Within B2GP-PLYP-D3(BJ)//ωB97X-D3(BJ), O⁻ production by DEA to gas-phase MoO2(NH2) with MoO(NH2) as the neutral fragment (remark: not checked against measurements) is found to have a thermochemical threshold energy at 0 K of 5.43 eV.